crystal  symmetry  functional  remark  magnetic moment per atom [μB/atom]
Gd3Ni6Al2  Im-3m  r2SCAN  -  2.04
TlTaSe3  No. 62  HSE06+D3  -  0.00
Sr4ZrO6  No. 167  r2SCAN  -  0.00
orthorhombic MgGeN2  Pna21  r2SCAN+rVV10  -  0.00
Cs2RbAu7  No. 65  r2SCAN  -  0.00
Sc3AsTe3  No. 221  r2SCAN+rVV10  -  0.00
ZnBeTe2  No. 115  r2SCAN+rVV10  -  0.00
ZrSnO3  No. 148  r2SCAN  -  0.00
In2SnTe  I-42d  r2SCAN+rVV10  -  0.00
Ti5Al3C  No. 193  PBEsol  -  0.00
SrCl2·6H2O  P321  r2SCAN+rVV10  -  0.00
BaCu6As4  No. 139  r2SCAN  -  0.00
Bi3B5O12  No. 62  HSE06+D3  -  0.00
zircon-type ZrSiO4  -  PBE0  -  0.00
Hf3Pd5  No. 123  r2SCAN+rVV10  -  0.00
LiRu6P4  No. 187  r2SCAN  -  0.00
CoSi4  No. 139  r2SCAN  -  0.00
RaCu(PO4)F  No. 19  r2SCAN+U  the magnetic order is undecided  0.12
Gd2B4O9  No. 2  r2SCAN  the magnetic order is undecided  0.00
AsSe2  No. 5  r2SCAN  -  0.00
MgHgZn2S4  No. 121  HSE06  -  0.00
Cu2SiS3  No. 36  r2SCAN+rVV10  -  0.00
As8Te3  No. 166  r2SCAN+D4  -  0.00
Ho5Tl2Sb2  No. 64  r2SCAN  4f moments left out; the magnetic order is undecided  0.10